Calculated properties

Cl4NbO2W (#8) by r2SCAN, for the best-conducting or the mean polarisation -> photon energy for an interband contribution of 1 to the imaginary permittivity (light polarized along the best-conducting direction or polarization-averaged) 3.32 eV, lowest plasmon energy for the most conductive or the average polarisation 1.97 eV
In3Se4 (#166), wavelength: 633, thickness: 10 by r2SCAN+rVV10, for the best-conducting or the mean polarisation -> photon energy for an interband contribution of 1 to the imaginary permittivity (light polarized along the best-conducting direction or polarization-averaged) 1.10 eV
indium(II) telluride (InTe) (#225) by r2SCAN+rVV10, for the best-conducting or the mean polarisation -> photon energy for an interband contribution of 1 to the imaginary permittivity (light polarized along the best-conducting direction or polarization-averaged) 1.74 eV, lowest plasmon energy for the most conductive or the average polarisation 1.63 eV
B4N4Rb (#187) by r2SCAN+rVV10, for the best-conducting or the mean polarisation -> photon energy for an interband contribution of 1 to the imaginary permittivity (light polarized along the best-conducting direction or polarization-averaged) 5.23 eV, lowest plasmon energy for the most conductive or the average polarisation 1.75 eV
Na2Ga11O17 (R-3m) by r2SCAN, for the best-conducting or the mean polarisation -> photon energy for an interband contribution of 1 to the imaginary permittivity (light polarized along the best-conducting direction or polarization-averaged) 5.60 eV, lowest plasmon energy for the most conductive or the average polarisation 1.38 eV
Ca2InTeO6 (P21/c) by r2SCAN, for the best-conducting or the mean polarisation -> photon energy for an interband contribution of 1 to the imaginary permittivity (light polarized along the best-conducting direction or polarization-averaged) 2.15 eV, lowest plasmon energy for the most conductive or the average polarisation 1.30 eV
K5Te (#59) by r2SCAN, for the best-conducting or the mean polarisation -> photon energy for an interband contribution of 1 to the imaginary permittivity (light polarized along the best-conducting direction or polarization-averaged) 3.65 eV, lowest plasmon energy for the most conductive or the average polarisation 2.00 eV
LaMg2N2 (P-3m1) by r2SCAN, for the best-conducting or the mean polarisation -> photon energy for an interband contribution of 1 to the imaginary permittivity (light polarized along the best-conducting direction or polarization-averaged) 1.17 eV, lowest plasmon energy for the most conductive or the average polarisation 1.99 eV
simple cubic barium bismuth oxide by r2SCAN+rVV10, for the best-conducting or the mean polarisation -> photon energy for an interband contribution of 1 to the imaginary permittivity (light polarized along the best-conducting direction or polarization-averaged) 2.83 eV, lowest plasmon energy for the most conductive or the average polarisation 1.82 eV
Ba2O6SbSn (#225) by r2SCAN, for the best-conducting or the mean polarisation -> photon energy for an interband contribution of 1 to the imaginary permittivity (light polarized along the best-conducting direction or polarization-averaged) 0.63 eV, lowest plasmon energy for the most conductive or the average polarisation 1.88 eV
AlAs2K6 (#72), wavelength: 555, thickness: 200 by r2SCAN, for the best-conducting or the mean polarisation -> photon energy for an interband contribution of 1 to the imaginary permittivity (light polarized along the best-conducting direction or polarization-averaged) 0.60 eV
LuMg2S3 (P-3m1) by r2SCAN+rVV10, for the best-conducting or the mean polarisation -> photon energy for an interband contribution of 1 to the imaginary permittivity (light polarized along the best-conducting direction or polarization-averaged) 1.53 eV, lowest plasmon energy for the most conductive or the average polarisation 1.54 eV
NaZn2O2 (I4/mmm) by r2SCAN, for the best-conducting or the mean polarisation -> photon energy for an interband contribution of 1 to the imaginary permittivity (light polarized along the best-conducting direction or polarization-averaged) 4.30 eV, lowest plasmon energy for the most conductive or the average polarisation 2.22 eV
N3Sc2Zr (#164) by r2SCAN, for the best-conducting or the mean polarisation -> photon energy for an interband contribution of 1 to the imaginary permittivity (light polarized along the best-conducting direction or polarization-averaged) 0.49 eV, lowest plasmon energy for the most conductive or the average polarisation 2.01 eV